Calculated properties

Crystal	Symmetry	Case	Functional	Remark	Result
Zn and Si co-doped wurtzite AlN (25% and 25% of cation sites, respectively)	-	zero stress, single Al₂₄Zn₁₂Si₁₂N₄₈ SQS, monodomain state	GGA-PBEsol	not checked against measurements	33 component of the piezoelectric stress tensor e 1.15 C m⁻²; 31 component of the piezoelectric stress tensor e -0.50 C m⁻²; 15 component of the piezoelectric stress tensor e -0.33 C m⁻²; thin-film piezoelectric stress constant e31,f (clamped) -0.82 C m⁻²
the gas-phase dissociative ionization e⁻ + YMe → Y⁺ + CH3 + 2 e⁻	-	-	PBE0-D3(BJ)//ωB97X-D3(BJ)	not checked against measurements; a ground state's spin is unsure	thermochemical threshold at 0 K 9.01 eV
free-standing brookite TiO₂(001) slab with 6 cation layers	-	indices referred to a 9.2 × 5.4 × 5.1 Å cell, in-plane lattice parameters optimized, as-cut areas used, clean surfaces	LDA on r2SCAN+rVV10 geometries	not checked against measurements; these methods wrongly put other TiO2 phases below rutile	energy relative to bulk rutile (P42/mnm) 316.6 meV per cation; E_bulk(parent crystal) − E_bulk(rutile, P42/mnm) -31.7 meV per cation
OSG (SiCOH) with one methyl group per three Si atoms (modeled as Si₃₀C₁₀O₅₅H₃₀)	-	one CO molecule	PBE0-D3(BJ) on r2SCAN+rVV10 geometries	not checked against measurements; the glass is a bond-switching model; in some cells the gas only turns or shifts at the saddle, or the top is approximate, as no saddle converged, or a lower site may be missing, or a lower path may be missing	migration barrier from the lowest-energy site to the highest saddle point on the most favorable path through the glass, median across 5 simulation cells 0.77 eV
cubic Al	Fm-3m	Hf substituting for Al at the (111) coherent twin boundary	r2SCAN (VASP)	-	relaxation volume at a bulk-like site far from the fault plane 7.5 Å3
organosilicate glass (SiCOH) with 25% of the bridging O atoms replaced by CH₂ (Si₃₂C₁₆O₄₈H₃₂ supercell)	-	one Kr atom, one cell's bottleneck, 8 Si/3 C/5 O ring, center 1.83 Å from nearest pristine-glass atom, min. contact 2.37 Å (Kr–H)	transition-state theory on r2SCAN+rVV10	not checked against measurements; the glass is a bond-switching model; uncertain by an order of magnitude or more; a real film may be far more permeable	log10 P at 200 °C for that cell (dilute-gas permeability P in mol/(m·s·Pa)) -24.0; log10 P at 400 °C for that cell (dilute-gas permeability P in mol/(m·s·Pa)) -21.1
surface reaction SiHF₃_ads → SiF₃_ads + H_ads on single-crystal Mo(111)	-	-	RPBE//rev-vdW-DF2	not checked against measurements	reaction energy at infinite separation of the adsorbed species -1.55 eV
Si–H bond-breaking reaction of SiGe with HF in aqueous media (cluster model: Si(GeH₃)F₂–H)	-	3 additional explicit water molecules, 1 M etchant, associative mechanism	DLPNO-CCSD(T)/CBS//B3LYP-D4 plus ωB97M-V/SMD solvation	this method missed its lab check	Gibbs free energy of the reactant complex relative to the separated reactants at 25 °C 31.9 kJ/mol; Gibbs free energy change for forming the intermediate adduct from the separated reactants at 25 °C 23.4 kJ/mol; Gibbs free energy of TS2 (Si–H bond cleavage with H transfer) relative to the separated reactants at 25 °C 62.4 kJ/mol; ΔG of the product complex vs. separated reactants (25 °C) -63.3 kJ/mol
an isolated pair of neutral Sc and Se atoms	-	lowest electronic state found, relative to the separate atoms	scalar-relativistic PBE0	not checked against measurements	interatomic potential at 1.2 Å 49.11 eV; interatomic potential at 1.3 Å 32.11 eV; interatomic potential at 1.4 Å 20.64 eV; interatomic potential at 1.5 Å 12.20 eV; interatomic potential at 1.6 Å 6.290 eV; interatomic potential at 1.8 Å -0.543 eV
W(110)/amorphous HfO₂/W(110) structure with its oxygen content raised by 6.2 atoms per nm²	-	heterointerface 1	r²SCAN	one small model of the interface	areal density of electrode–oxide W-Hf bonds 0.9 per nm²; average W-Hf bond length at the electrode/oxide interface, from electrode to oxide 2.92 Å; areal density of electrode–oxide W-O bonds 28.2 per nm²; average W-O bond length at the electrode/oxide interface, from electrode to oxide 2.17 Å
reaction SiCl₃(a) → SiCl₂(a) + Cl(a) on IrSi(011), Si termination, b < a < c axis convention	-	-	RPBE//rev-vdW-DF2	-	intrinsic activation energy of the surface step, from the adsorbed reactant 0.05 eV
orthorhombic La3 Pt4 Zn4	Immm	r²SCAN geometry, a < b < c setting	r2SCAN with spin–orbit coupling + Boltzmann transport with a constant mean free path	not checked against measurements	transverse orbital magnetoresistance Δρ/ρ at Bλ = 100 T nm (averaged over three axes) 1.8 %; transverse orbital magnetoresistance Δρ/ρ at Bλ = 1000 T nm (averaged over three axes) 52 %; orbital Δρ_∥/ρ_0 averaged over three axes at Bℓ = 100 T·nm 0.76 %; orbital Δρ_∥/ρ_0 averaged over three axes at Bℓ = 1000 T·nm 16 %
P63mc 4H-SiC with 1.56% substitution of C by As (7.6×10²⁰ cm⁻³)	-	dopants: neutral and periodic, site: hexagonal, neighbors: 4 Si, lattice: undoped r2SCAN, site symmetry: 3m, SOC: off	TASK on r2SCAN geometries	not checked against measurements; another form is close in energy, and other methods may prefer it	impurity scattering potential for electrons (rms matrix element times cell volume) at q = 1.18 Å⁻¹ and 0.00 eV from the conduction band edge 130 eV Å³
amorphous gallium zinc oxide with an atomic Ga:Zn ratio of 1:2	-	Zn atom (neighbours O at 1.93, 1.95 and 2.00 Å; H at 1.69 Å; nearest metal Zn at 3.02 Å; 1.69 Å from the defect) at interstitial H (charge 0; as H on metal; nearest metals Zn at 1.6 Å, Zn at 1.7 Å, Ga at 2.6 Å, Zn at 2.7 Å and Zn at 2.9 Å)	HSE06 on r2SCAN geometries	a learned potential made the glass; the structure isn't a minimum in HSE06; this form is never the stable one in HSE06	integrated s spin density within the atom's PAW sphere -0.005 electrons; p spin population ρ_p inside the atom's PAW sphere 0.003 electrons; d spin density integrated over the atom's PAW sphere 0.041 electrons
Ti_Nb in Nb(110) (site depth 4.6 Å)	-	-	rev-vdW-DF2	-	h_Ti above the clean-surface top atomic plane -4.57 Å; displacement Δr of Ti from its nominal lattice site 0.01 Å; Ti–Nb nearest-neighbour distance 2.85 Å; Ti Bader charge 0.81 e; largest host-lattice atomic displacement u_max 0.05 Å
dissociation AlF* → Al* + F* on Al/Ir-terminated IrAl(110)	-	-	optB88-vdW//rev-vdW-DF2	the same calculation in rev-vdW-DF2 missed its lab check	intrinsic activation energy of the surface step, from the adsorbed reactant 1.74 eV; transition-state energy relative to the gas-phase reactant -1.35 eV